Simulation summary

[r2SCAN on r2SCAN+rVV10 geometries] (101)-oriented α-cristobalite SiO2 with a single-silanol surface concentration of 4.9 × 10¹⁴ cm⁻², O atom (in C2H7HfO3Zn; bonded to Zn and Hf; accepting an H bond from O) of the adsorbed product of the step Hf-O-H* + ZnEt2 → Hf-O-ZnEt* + C2H6 (earlier: HfCl4 binds at O-H and loses Cl as HCl, then H2O replaces the grafted group's Cl with OH, releasing HCl (three times)), areal coverage of 0.61 per square nanometer (remark: the product may have lower forms): Bader atomic charge q(O) in the electronic ground state = -1.26 e, QTAIM charge of O in the presence of the core hole, including the hole's charge = -0.75 e, Bader electrons gained by the adsorbate upon core-hole creation (overestimates the charge transfer) = 0.19
[HSE06 on r2SCAN geometries] amorphous In-Ga-Zn oxide (In:Ga:Zn = 4:2:3), Zn atom (neighbours O at 1.90, 1.97, 2.00 and 2.06 Å; nearest metal Zn at 3.18 Å; 2.22 Å from the defect) at interstitial H (charge +1; as a hydroxyl; nearest metals Zn at 2.2 Å, Zn at 2.6 Å, In at 2.6 Å, In at 2.7 Å and In at 2.8 Å) (remark: such values missed their lab check; a learned potential made the glass): ⁶⁷Zn NMR quadrupolar coupling parameter C_Q = 18.8 MHz, η (EFG) = 0.56
[r2SCAN+rVV10] wurtzite Al0.67Sc0.33N(0001) capacitor with short-circuited Al(111) electrodes, 8 cation planes thick, ordered alloy with zigzag chains of the rarer cation, fcc Al strained to fit the film, abrupt single-domain model, with 1/3 H added for each outermost cation at its top interface, polarized toward the top interface, planes counted from the interface that the polarization points away from (remark: not checked against measurements; an electrode reconstructed): average cation Bader charge in cation layer 7 = 2.23 e, average cation Bader charge in cation layer 8 = 2.10 e
[r2SCAN with HSE06 band edges] HfZrO4 (P21), Au on Zr's site, an ordered alloy, with the pure elements as reservoirs (remark: not checked against measurements): defect formation energy with E_F halfway between the VBM and CBM = 11.32 eV, stable charge state q at midgap E_F = -1 e
[B2GP-PLYP-D3(BJ)//ωB97X-D3(BJ)] CuI⁻ production from (CuI)2(g) by electron attachment with loss of neutral CuI (remark: not checked against measurements): E_th (thermochemical, 0 K) = 1.14 eV
[r2SCAN+rVV10] anatase TiO2 with 1 W for Ti and 2 N for O in 8 formula units, lowest arrangement found, stress-free, space group Cm, the ideal anatase cell's axes a ≤ b (remark: not checked against measurements): a-axis lattice constant = 3.759 Å, unit-cell dimension b = 3.859 Å, cell length c = 9.505 Å, unit-cell volume per formula unit (V/Z) = 34.46 Å^3, largest departure of a unit-cell angle from 90° = 0.8 degrees
[HSE06 (relaxed in HSE06) + transition-state theory with r2SCAN prefactors] H_i in amorphous InGaZnO4 generated with a cooling rate of 3 K/ps, number of atoms: 168, sample index: 4 (remark: a learned potential made the glass; the activation energy is too high, to judge by measurements): activation energy for defect diffusion (charge +1, 100–400 °C) = 1.22 eV, log10 D_0 (cm²/s), q = +1, 100–400 °C = -1.3
[B3LYP-D4/C-PCM with no outer waters] aqueous [OsO4], tetrahedral, singlet: Os–O bond length for the oxo ligand = 1.704 Å
[r2SCAN on HSE06 geometries] zinc-blende boron nitride, Vac_N, charge 0, spin 1/2, about D2d symmetry, nucleus: B with 3 N at 1.53 to 1.60 Å, with the most spin, mean of 4 alike (remark: in a test radical the isotropic part was over 25% off the all-electron value): ¹¹B Fermi contact term A_iso = 137 MHz, ¹¹B anisotropic hyperfine constant b (A∥ = a + 2b) = 14.3 MHz
[RPBE//r2SCAN+rVV10] Br-terminated Si(100)-(2×1), one Br per dimer atom, etch step (*Si)2SiBr2 + Br(g) → (*Si)SiBr3 + *Si• (Br• breaking the Si-Si back bond; once the site has reacted with 1 Br2), A = 1.18 nm² per surface cell (remark: r2SCAN+rVV10 missed its lab check on barriers; a barrierless path may exist; a lower path may exist; includes the strain of a crowded layer; one ligand starts as a bridge to another atom; other bonds change too; semilocal DFT tends to lower or remove radicals' barriers; the saddle covers only part of the step; without the halogen atom's spin-orbit coupling): TS energy relative to separated reactants = 0.77 eV
[HSE06 on r2SCAN geometries] indium phosphide (F-43m, No. 216), (111) intrinsic stacking fault, ε_zz = −3% (z ∥ plane normal), enthalpy at the corresponding fixed σ_zz, repeat distance 46 Å (remark: not checked against measurements; a shift away from the gap comes only from the repetition): calculated BGN = -0.026 eV, valence-band offset relative to the perfect crystal (positive when the edge is higher) = -0.009 eV, CBM shift relative to the perfect crystal = 0.017 eV
[r²SCAN] perfect crystal of fcc Ir, mode I loading normal to (113) at 0 K, fixed cross-section, no shear, slip suppressed by the minimum cell size, tension positive: stress along the loading direction at 18% strain = 51.9 GPa, stress along the loading direction at 18.75% strain = 51.9 GPa, stress along the loading direction at 19.5% strain = 51.8 GPa, stress along the loading direction at 21% strain = 51.6 GPa, stress along the loading direction at 24% strain = 50.6 GPa, stress along the loading direction at 27% strain = 49.0 GPa
[optB88-vdW] GaCl3 adsorbed on bare C54-TiSi2(001), coverage 0.64 per nm², reacted: split into Ga (on Si) and 3 × Cl (on Ti), 3 Ga-Cl bonds opened (remark: not checked against measurements; the thin slab distorts; counts from the monomer, though the vapour can be largely dimers; the surface is metastable, as it has a lower form; other products may be lower): reactive adsorption energy from the gas (negative if exothermic) = -4.59 eV
[DFT-LDA] Zn and Si co-doped wurtzite AlN (12.5% and 12.5% of cation sites, respectively), stress-free, Al36Zn6Si6N48 SQS supercell, one configuration, monodomain (remark: not checked against measurements): piezoelectric constant e33 = 1.41 C m⁻², piezoelectric constant e31 = -0.62 C m⁻², piezoelectric constant e15 = -0.37 C m⁻², effective piezoelectric stress coefficient e31,f of a clamped film = -1.04 C m⁻²
[r2SCAN+rVV10//rev-vdW-DF2] CH2C(O)CHC(CH2)O* → CH2C(O)CHC(CH)O* + H* on Ru(0001) already carrying 3.9 × 10¹⁴ O adatoms/cm², lateral cell area: 1.02 nm² (remark: not checked against measurements): energy change of the surface reaction, each species adsorbed on its own = 1.04 eV
[r2SCAN-D4//ωB97X-D3(BJ)] gas-phase ion-pair formation e⁻ + ZnMe(NC4H8) → ZnMe⁻ + NC4H8⁺ (rearranged) + e⁻, ligand: pyrrolidino (remark: not checked against measurements): E_th (thermochemical, 0 K) = 7.36 eV